- chromium selenide (Cr5Se6) in P-31c: r²SCAN nearest neighbours (Cr–Se) 2.58 Å